Simulation summary

compound	system	method	remark	net s spin on the atom (in its PAW sphere) [electrons]	net p spin on the atom (in its PAW sphere) [electrons]
low-density non-crystalline InGaZnO$_4$ (mass density 5.53 g/cm³)	O atom (neighbours Ga at 1.81 Å (which has 4 O), Ga at 1.88 Å (4 O), In at 2.18 Å (4 O); 3.3 Å from the defect) at an O vacancy holding one H (charge 0; as H on metal; the missing O was bonded to 2 In and 1 Zn; nearest metals In at 1.9 Å, In at 2.3 Å, Zn at 2.4 Å, In at 3.2 Å and Zn at 3.3 Å)	LAK on r2SCAN geometries	a learned potential made the glass; this form is never the stable one in HSE06	0.006	0.036